Calculated properties

formula & space group & case & method & remark & C$_Q$(⁷³Ge) [MHz] & quadrupole asymmetry parameter \\
\hline
rutile GeO2 & P42/mnm & vacancy of Ge, charge 0, spin 1, about Cs symmetry, nucleus: Ge with 6 O at 1.78 to 2.13 Å, 2.83 Å from the atom with the most spin & HSE & a lower, rearranged state exists; the state is in doubt; the ground state is unsure; the sign means little, as η is near 1 & 20.1 & 0.97 \\